r2SCAN+rVV10 run on NF3 on hydroxylated α-Al2O3(0001) with 15.3 bridging OH per nm², coverage 0.73 per nm², intact finished: slab deformation energy = 0.00 eV, adsorbate distortion energy = 0.00 eV, interaction energy (E_int) of the distorted fragments, adsorbate and surface = -0.25 eV, E_ads,nl (nonlocal dispersion part of the adsorption energy) = -0.14 eV, zero-point vibrational energy difference upon adsorption = 0.02 eV, maximum adsorbate vibrational wavenumber (harmonic approximation) = 1039 cm-1
r2SCAN+rVV10 run on InMe3 adsorbed on fluorinated monoclinic HfO2(-111), with 18.3 F per nm², coverage 0.76 per nm², intact (remark: partly dissociated, with a bond stretched by over 18%; the surface is metastable, as it has a lower form; at best metastable, as a reacted form is lower in r2SCAN+rVV10; a bond of the surface opens) finished: slab deformation energy = 1.82 eV, adsorbate distortion energy = 2.41 eV, interaction energy (E_int) of the distorted fragments, adsorbate and surface = -5.24 eV, E_ads,nl (nonlocal dispersion part of the adsorption energy) = -0.49 eV
r2SCAN+rVV10 run on Zr(NEtMe)4 adsorbed on dried amorphous SiO2, with strained, exposed Si and 1.4 free OH per nm², coverage 0.69 per nm², intact (remark: one small patch, and a learned potential made the glass; the surface is metastable, as it has a lower form; at best metastable, as a reacted form is lower in r2SCAN+rVV10) finished: slab deformation energy = 1.92 eV, adsorbate distortion energy = 1.39 eV, interaction energy (E_int) of the distorted fragments, adsorbate and surface = -6.12 eV, E_ads,nl (nonlocal dispersion part of the adsorption energy) = -0.79 eV
r2SCAN+rVV10 run on hexafluoroacetylacetone (enol) adsorbed on Si(111), with one H on each top Si atom, coverage 0.87 per nm², intact (remark: at best metastable, as a reacted form is lower in r2SCAN+rVV10) finished: slab deformation energy = 0.01 eV, adsorbate distortion energy = 0.00 eV, interaction energy (E_int) of the distorted fragments, adsorbate and surface = -0.38 eV, E_ads,nl (nonlocal dispersion part of the adsorption energy) = -0.31 eV
r2SCAN+rVV10 run on SiH4 adsorption on GaAs(110) bearing Ga–OH and As–H terminations, one per top atom, coverage 0.74 per nm², intact (remark: the surface is metastable, as it has a lower form) finished: slab deformation energy = 0.01 eV, adsorbate distortion energy = 0.01 eV, interaction energy (E_int) of the distorted fragments, adsorbate and surface = -0.26 eV, E_ads,nl (nonlocal dispersion part of the adsorption energy) = -0.12 eV, zero-point vibrational energy difference upon adsorption = 0.04 eV, maximum adsorbate vibrational wavenumber (harmonic approximation) = 2257 cm-1
r2SCAN+rVV10 run on NO adsorbed on a freestanding MoS2 monolayer with one S vacancy per 16 top-layer S sites, coverage 0.72 per nm², intact finished: slab deformation energy = 0.09 eV, adsorbate distortion energy = 0.41 eV, interaction energy (E_int) of the distorted fragments, adsorbate and surface = -3.19 eV, E_ads,nl (nonlocal dispersion part of the adsorption energy) = -0.23 eV, zero-point vibrational energy difference upon adsorption = 0.06 eV, maximum adsorbate vibrational wavenumber (harmonic approximation) = 1279 cm-1
r2SCAN+rVV10 run on TaF5 on unpassivated, bare Ru(0001), coverage 0.99 per nm², intact finished: slab deformation energy = 0.09 eV, adsorbate distortion energy = 1.99 eV, interaction energy (E_int) of the distorted fragments, adsorbate and surface = -3.47 eV, E_ads,nl (nonlocal dispersion part of the adsorption energy) = -0.52 eV, zero-point vibrational energy difference upon adsorption = 0.00 eV, maximum adsorbate vibrational wavenumber (harmonic approximation) = 665 cm-1
r2SCAN+rVV10 run on HCl adsorbed on bare In0.5Ga0.5As(110), coverage 0.69 per nm², intact (remark: the alloy is an ordered stand-in; at best metastable, as a reacted form is lower in r2SCAN+rVV10) finished: slab deformation energy = 0.07 eV, adsorbate distortion energy = 0.10 eV, interaction energy (E_int) of the distorted fragments, adsorbate and surface = -0.70 eV, E_ads,nl (nonlocal dispersion part of the adsorption energy) = -0.14 eV, zero-point vibrational energy difference upon adsorption = 0.02 eV, maximum adsorbate vibrational wavenumber (harmonic approximation) = 1841 cm-1